formula; symmetry; theory; net moment [μB per atom]
Ca2SrF6; P-3m1, trigonal; r2SCAN; 0.00
BeOsSi; Ama2, orthorhombic; r2SCAN; 0.00